First-principles data

| Compound | Case | Theory | Remark | Result |
|---|---|---|---|---|
| I adlayer on the mixed Si/Ti-terminated Ti5Si3(0001) surface | in-plane cell area 1.44 nm² | harmonic free energies on optB88-vdW//rev-vdW-DF2 | not checked against measurements; rough, and ignores reactions | θ_eq at 200 °C and 10 Pa I2 6.3 per nm²; θ_eq at 300 °C and 10 Pa I2 6.3 per nm²; θ_eq at 400 °C and 10 Pa I2 6.3 per nm² |
| Br(ads) layer on the Mo/Si-terminated (110) facet of tetragonal MoSi2 | in-plane cell area 1.25 nm² | harmonic free energies on rev-vdW-DF2 | not checked against measurements; rough, and ignores reactions; a lower bound, as no denser layer was counted | θ_eq at 200 °C and 10 Pa Br2 8.8 per nm²; θ_eq at 300 °C and 10 Pa Br2 7.2 per nm²; θ_eq at 400 °C and 10 Pa Br2 7.2 per nm² |